Calculations on an interstitial tungsten atom in 4H-silicon carbide (4H polytype, neutral) with r²SCAN + T-matrix (remark: not checked against measurements) yield a resonant phonon-scattering frequency of 4.1 THz.